Simulation summary

According to HISS, substitutional Ge on the Si site plus added H near the a-SiO2/a-InGaZnO4 heterointerface (interface model 2) (2.5 Å into the amorphous SiO2 from interface 1) (remark: one site in one model; not checked against measurements) has a reaction energy of passivation with H2 as the atomic reservoir, E_F at midgap of amorphous InGaZnO4 (negative if exothermic) of -1.57 eV.